At the hybrid DFT (HSE06) level, substitutional Be neighboring substitutional Sn (Be(C)–Sn(C)) in cubic diamond (carbon) (charge -1, spin 1/2, about C3v symmetry, nucleus: C with 4 C at 1.54 to 1.57 Å, 2.4 Å from the atom with the most spin, mean of 3 alike) shows a smallest-magnitude principal component of the carbon-13 HFC tensor of 19.2 MHz, a ¹³C hyperfine principal value A2 (intermediate in magnitude) of 19.4 MHz, a ¹³C hyperfine tensor eigenvalue with the largest absolute value of 21.7 MHz and a part of the ¹³C hyperfine constant a_iso due to core-electron spin polarization of -0.20 MHz.

At the hybrid DFT (HSE06) level, a substitutional Ga impurity at the Si site (Ga(Si)) in beta-silicon carbide (3C polytype, charge 0, spin 1/2, about C3v symmetry, nucleus: C with 3 Si at 1.86 Å and 1 Ga at 2.11 Å, with the most spin) shows a smallest-magnitude principal component of the carbon-13 HFC tensor of -5.14 MHz, a ¹³C hyperfine principal value A2 (intermediate in magnitude) of -5.14 MHz, a ¹³C hyperfine tensor eigenvalue with the largest absolute value of 89.4 MHz and a part of the ¹³C hyperfine constant a_iso due to core-electron spin polarization of -36.5 MHz.